First-principles data

Within r2SCAN+rVV10, the etch step (*O)2Si(OH)2 + HF(g) + MeOH(g) → (*O)2SiF(OH) + CH3OH(g) + H2O(g) (HF replacing OH, with MeOH as the proton's relay) on SiO2(0001) (α-quartz) with a surface hydroxyl density of 9.7 nm⁻² in the form of geminal silanols (1.44 nm² cell) (remark: not checked against measurements) is found to have a co-adsorption energy of both molecules before reaction (negative if bound) of -1.21 eV, a reaction energy (from the separated reactants to the separated products) of -0.02 eV, a reaction energy (from the separated reactants to the separated products, at the best site found) of -0.12 eV, a reaction energy (from the separated reactants to the adsorbed products, before desorption) of -1.08 eV and a desorption energy of both gaseous products of 1.06 eV.